DFT results

CdZnTe2 (cadmium zinc telluride) (R3m, No. 160) was studied in GLLB-SC, where its mean electron mass equals 0.08 m_e.
CdSSeZn (P3m1, No. 156) was studied in DFT-LDA, where its mean electron mass equals 0.09 m_e.
Ga6N5P (P-6m2, No. 187) was studied in PBE+D3(BJ) (remark: doubtful: the gap is so narrow that the bands may be inverted), where its mean electron mass equals 0.14 m_e.
Within PBE+D3(BJ), AuAlCl4 (gold aluminum chloride) (C2/m, No. 12) (1 GPa) is found to have a mean electron mass of 0.46 m_e.
Within DFT (PBE), GeN4O2Si2Ti (P1, No. 1) (remark: doubtful) is found to have a mean electron mass of 1.49 m_e.
Within r2SCAN meta-GGA, PbZn3S4 (lead zinc sulfide) (P3m1, No. 156) is found to have a mean electron mass of 0.70 m_e.
Within PBE+D3(BJ), CsLuO8S2 (C2/m, No. 12) ((100)-plane biaxial strain: +0.5%) is found to have a mean electron mass of 0.65 m_e.
Within r2SCAN meta-GGA, Ge2N4Si (R3m, No. 160) ((0001)-plane biaxial strain: +1.5%) is found to have a mean electron mass of 0.38 m_e.
Within r2SCAN+rVV10, LaYSc2O6 (lanthanum yttrium scandium oxide) (P-3m1, No. 164) is found to have a mean electron mass of 0.93 m_e.
Within optB88-vdW, NaLaTi2O6 (sodium lanthanum titanium oxide) (I-42m, No. 121) (4 GPa) (remark: doubtful) is found to have a mean electron mass of 0.70 m_e.
Within r2SCAN meta-GGA, zinc-blende CdTe (F-43m) is found to have a mean electron mass of 0.09 m_e. In experiments on it, the electron mass is 0.1 m_e (zincblende).
Within DFT-LDA, γ-GaSe (R3m) (-1.2% biaxial strain in the (0001) plane) is found to have a mean electron mass of 0.28 m_e. Experiment gives unstrained GaSe (phase not stated) an electron mass of 1.6 m_e (along c, indirect-gap conduction band minimum).